Within r2SCAN+rVV10, Ce₄FeBi₂ intermetallic [#139] is found to have a calculated VBM–CBM gap of 0.0 eV. Within r2SCAN+U, zinc vanadium oxide (Zn₃V₉O₁₆) [#5] is found to have a band gap pressure coefficient of -0.6 meV/GPa, a calculated dE_g/d ln V of 0.12 eV, a calculated hydrostatic deformation potential of the lowest direct gap (dE/d ln V) of 0.30 eV, a logarithmic derivative of the magnetic moment with respect to volume of 0.26 and a bulk modulus of 190 GPa.